In experiments on MgO (phase not stated), the surface energy is 1.2 J/m² (single crystal, 77 K, approximate mean effective surface energy to initiate cleavage, pre-cracked and tested at -196 C, double-cantilever beam cleavage). With DFT-PBEsol, we obtain for a wurtzite MgO(10-10) slab (14.3 Å slab) a surface energy per unit area of 1.38 J/m².
With SevenNet-0 (machine-learned potential), we obtain for the (100) surface of WGe2 in I4/mmm (5.0 Å film) a surface energy per unit area of 1.14 J/m².